[PBE+D3] GaIn2NSb2 (space group I-4m2, No. 119), (100) face, t_film = 8.2 Å: vacuum work function = 3.99 eV
[DFT-PBEsol] Al2As5Ga2In (space group R3m, No. 160), (11-20) face, t_film = 4.1 Å: calculated band-gap energy = 1.69 eV
[DFT-r2SCAN] Li2O3V (space group Cc, No. 9), (010) face, t_film = 12.7 Å: largest atomic spin magnetic moment = 1.179 Bohr magnetons
[DFT (LDA)] Ti2SeS (space group Pmm2), Br substituting for S, under +1.2% of biaxial strain in the (010) plane ({11-20} on the underlying hexagonal axes), 1 in 8: unit cell dimension a = 3.258 Å, b = 3.284 Å, cell length c = 5.748 Å, ⟨d_NN⟩ (dopant site, 6-fold coordination) = 2.549 Å, change in average atomic volume = 0.682 %